Sc4Sb2AsTe (Cmmm) by HSE06 hybrid DFT -> density of electronic states g(E) within roughly 0.2 eV on either side of the Fermi level 0.287 states/eV per atom, Hill-averaged shear modulus GH 47.46 GPa, aggregate Young's modulus Y (VRH) 117.9 GPa, Poisson's ratio (Voigt–Reuss–Hill average) 0.242, longitudinal wave speed cL in a polycrystal 5.071 km s⁻¹, transverse acoustic velocity vT in polycrystalline form 2.958 km s⁻¹
Mo2CSi (P63/mmc), on the lattice of Ti2CSi by LDA (VWN) -> density of electronic states g(E) within roughly 0.2 eV on either side of the Fermi level 0.631 states/eV per atom
TiZr2V (F-43m) by DFT-LDA -> density of electronic states g(E) within roughly 0.2 eV on either side of the Fermi level 2.033 states/eV per atom, average Fermi velocity 2.744 10⁵ m/s, spin polarization near the Fermi level -7.24 %, largest on-site spin moment 1.164 Bohr magnetons
Ta6NiPt3 (Amm2), (100) biaxial strain, ε = +0.75% by r2SCAN meta-GGA -> density of electronic states g(E) within roughly 0.2 eV on either side of the Fermi level 0.760 states/eV per atom, elastic strain energy 2.262 meV per atom, direction-averaged in-plane stress σip (positive for tension) 2.757 GPa
Zr2As (P-62m) by r2SCAN meta-GGA -> density of electronic states g(E) within roughly 0.2 eV on either side of the Fermi level 0.809 states/eV per atom
Zr4NiSn (I422), lattice fixed to that of Zr4NiGe by HSE06 hybrid DFT -> density of electronic states g(E) within roughly 0.2 eV on either side of the Fermi level 0.834 states/eV per atom
W2TaMo3 (P2/m), lattice fixed to that of Ti2TaMo3 by DFT-LDA -> density of electronic states g(E) within roughly 0.2 eV on either side of the Fermi level 0.440 states/eV per atom
AgCu3In2 (P3m1) by HSE06 hybrid DFT -> density of electronic states g(E) within roughly 0.2 eV on either side of the Fermi level 0.238 states/eV per atom
MgAg4Sn (F-43m), lattice fixed to that of MgCu4Sn by DFT-LDA -> density of electronic states g(E) within roughly 0.2 eV on either side of the Fermi level 0.124 states/eV per atom
Fe3Al2Ge (P-3m1) by r2SCAN+SOC (remark: doubtful) -> density of electronic states g(E) within roughly 0.2 eV on either side of the Fermi level 0.832 states/eV per atom, largest on-site spin moment 0.863 Bohr magnetons, largest magnitude of the atomic orbital moment μL 0.034 Bohr magnetons
RhAl3 (Cmcm) by r2SCAN meta-GGA -> density of electronic states g(E) within roughly 0.2 eV on either side of the Fermi level 0.347 states/eV per atom, Hill-averaged shear modulus GH 67.38 GPa, aggregate Young's modulus Y (VRH) 175.0 GPa, Poisson's ratio (Voigt–Reuss–Hill average) 0.299, longitudinal wave speed cL in a polycrystal 6.658 km s⁻¹, transverse acoustic velocity vT in polycrystalline form 3.567 km s⁻¹
ruthenium aluminide (I41/amd), lattice fixed to that of RuPt by DFT-LDA -> density of electronic states g(E) within roughly 0.2 eV on either side of the Fermi level 1.145 states/eV per atom, average Fermi velocity 2.840 10⁵ m/s
PrAuSn (P63mc), lattice fixed to that of PrAuGe by PBEsol+U (remark: doubtful: the run may have ended in a false, metastable or unconverged electronic or spin state) -> density of electronic states g(E) within roughly 0.2 eV on either side of the Fermi level 1.557 states/eV per atom, spin polarization near the Fermi level 84.50 %, largest on-site spin moment 2.271 Bohr magnetons
ordered Ba0.5Sr0.5Zn2InGa (Amm2) by r2SCAN+rVV10+SOC (remark: doubtful) -> density of electronic states g(E) within roughly 0.2 eV on either side of the Fermi level 0.354 states/eV per atom
La2Ag3Cu (Cm) by DFT (PBEsol) -> density of electronic states g(E) within roughly 0.2 eV on either side of the Fermi level 0.783 states/eV per atom, Hill-averaged shear modulus GH 16.33 GPa, aggregate Young's modulus Y (VRH) 45.46 GPa, intraband plasma frequency ωp (isotropic average) 3.909 eV, ⟨ρλ⟩ (orientational average) 14.19 10⁻¹⁶ Ω m², Poisson's ratio (Voigt–Reuss–Hill average) 0.392
LuZr2N3 (I4/mmm) by AM05 -> density of electronic states g(E) within roughly 0.2 eV on either side of the Fermi level 0.259 states/eV per atom
IrO2 (P42/mnm), +2% uniaxial strain along [100], other dimensions held by r2SCAN+SOC -> density of electronic states g(E) within roughly 0.2 eV on either side of the Fermi level 0.466 states/eV per atom, elastic strain energy 4.348 meV per atom, uniaxial tensile stress (negative in compression) 6.438 GPa
LaYMn2Rh2P4 (C222) by rev-vdW-DF2 -> density of electronic states g(E) within roughly 0.2 eV on either side of the Fermi level 0.478 states/eV per atom
TiAg2In (F-43m), lattice fixed to that of ZrAg2In by WC -> density of electronic states g(E) within roughly 0.2 eV on either side of the Fermi level 0.724 states/eV per atom, average Fermi velocity 2.863 10⁵ m/s
ZrRhAuZn (I-4m2) by r2SCAN meta-GGA (remark: doubtful: the average over energy may be far from the value at the Fermi level itself, and can even change the other way) -> density of electronic states g(E) within roughly 0.2 eV on either side of the Fermi level 0.525 states/eV per atom, average Fermi velocity 1.994 10⁵ m/s
Co2ZnSi2 (P4/mbm) by HSE06 hybrid DFT -> density of electronic states g(E) within roughly 0.2 eV on either side of the Fermi level 0.209 states/eV per atom
W3Ge5As (C2) by optPBE-vdW -> density of electronic states g(E) within roughly 0.2 eV on either side of the Fermi level 0.365 states/eV per atom
CaRh2GaSi (I4mm) by DFT (PBEsol) -> density of electronic states g(E) within roughly 0.2 eV on either side of the Fermi level 0.407 states/eV per atom, Hill-averaged shear modulus GH 58.56 GPa, aggregate Young's modulus Y (VRH) 150.5 GPa, second-order elastic constant C11 190.7 GPa, second-order elastic constant C12 93.08 GPa, second-order elastic constant C13 79.48 GPa
ordered Ti0.5Hf0.5S0.5Se1.5 (P3m1) by DFT-LDA -> density of electronic states g(E) within roughly 0.2 eV on either side of the Fermi level 0.170 states/eV per atom